Computed values

formula, space group, system, theory, remark, result
PtAu3, R-3m, "(11-20) surface, 8.5 Å film", DFT-HSE06, -, work function 4.87 eV
TaNb3W8, Cm, -, DFT-r2SCAN, -, calculated density 16.19 g/cm3; avg. NN distance rNN 2.736 Å; lattice parameter along the a axis 6.409 Å; unit-cell parameter b 9.057 Å; lattice constant c 7.010 Å; conventional unit-cell parameter β 103.2 °
magnesium acetylide (MgC2), -, "(110)-cut slab, approximately 14 Å thick, with Si on the outermost C sites", HSEsol, -, calculated band gap 2.36 eV
intermetallic Mn3Co7, P4/mmm, -, DFT-HSE06, not the ground state, density of states N(E) averaged over approximately EF ± 0.2 eV 0.358 states/eV per atom; largest atomic spin magnetic moment 3.686 μB
γ-gadolinium trihydride, -, "neutral V_H defect (12-fold site), 24 atoms per supercell", DFT-r2SCAN, doubtful, spin polarization near EF 62.65 %
FrAsSe3, P21, "(100) face, 14.8 Å thick film", DFT-r2SCAN, -, electron affinity 3.09 eV
hafnium vanadium tin sulfide HfV2SnS8, Pm, "isolated sheet, thickness 1 layer", r²SCAN+D3(BJ), -, work function 6.33 eV
barium disilicide (BaSi2), P4332, "Pd_Si defect, 1 in every 16 substituted", TM, -, calculated occupied-unoccupied gap 0.000 eV
cobalt aluminum silicide Co2AlSi2, P-3m1, "In_Si defect, 1 in every 18 substituted", DFT-PBEsol, -, density of states N(E) averaged over approximately EF ± 0.4 eV 0.379 states/eV per atom
SbAlTe3, P-1, "(001) face, 21.5 Å thick film", DFT-r2SCAN, -, avg. NN distance rNN 2.705 Å; film thickness (nucleus to nucleus) 20.09 Å; shortest interatomic contact 2.542 Å
HfZrVS6, Cm, "sheet, 1 layer", r²SCAN+D3(BJ), -, formation enthalpy -1.49 eV per atom
intermetallic Ir2CuAl4, R-3m, -, DFT-HSE06, doubtful: it includes the strain energy of another functional's geometry, formation enthalpy -0.82 eV per atom
ScPd2Ga, P63/mmc, "(10-10) surface, 11.1 Å film", r²SCAN+SOC, doubtful: it includes the strain energy of another functional's geometry, specific surface energy 1.75 J m-2
intermetallic MgTiZn2, P4/mmm, "Li_Zn defect, 1 in every 16 substituted", optB88-vdW, -, density of states N(E) averaged over approximately EF ± 0.4 eV 0.604 states/eV per atom
chalcopyrite MgSiAs2, I-42d, "Cu substituting for Mg, 1 in 16", DFT-HSE06, doubtful: it includes the strain energy of another functional's geometry, energy of substitution 1.89 eV
titanium tantalum aluminum carbide Ti2TaAlC2, P-3m1, "Cd_Al defect, 12.5% Cd substitution", DFT-r2SCAN, -, "lattice parameter along the a axis 3.085 Å; lattice constant c 18.81 Å; ⟨dNN⟩ (dopant site, 12-fold coordination) 3.010 Å; relative change in mean atomic volume 0.845 %"